First-principles data

Q: What does MACE-MPA-0 (machine-learned potential) give for Ru₃Cd₂O₈ [#12]?
A: The heat of formation is -1.09 eV per atom.

Q: What does rev-vdW-DF2 give for ZnSnSeTe [#186]?
A: The heat of formation is -0.33 eV per atom.

Task: estimate the r2SCAN+rVV10 result for Sn₄AgAuNi₂ [#10].
Answer: heat of formation -0.15 eV per atom

Q: What does HSE give for HfSc₂SrO₆ [#123]?
A: The heat of formation is -2.96 eV per atom.

Q: What does GGA-PBEsol give for Pb3Zn4S7 [Cm]?
A: The heat of formation is -0.57 eV per atom.

Task: estimate the DFT-LDA result for MgScSn6 [P4/mmm] (remark: doubtful: it includes the strain energy of another functional's geometry).
Answer: heat of formation -0.19 eV per atom

Q: What does HSE give for B5PN2Sb2 [Imm2] (remark: doubtful: it includes the strain energy of another functional's geometry)?
A: The heat of formation is 0.47 eV per atom.

Task: estimate the DFT-LDA result for C₆H₉AlF₃NO [#14] (remark: doubtful: it includes the strain energy of another functional's geometry).
Answer: heat of formation -0.90 eV per atom